DFT results

Crystal & Symmetry & System & Method & Electronic DOS in a window of about ±0.2 eV centered on the Fermi energy [states/eV per atom] & Spin polarization near the Fermi level [%] & Largest local magnetic moment (spin contribution) [μB] \\
\hline
MnSeF & P3m1 & 2D sheet, 4 layers & r²SCAN & 0.319 & 99.99 & 4.011 \\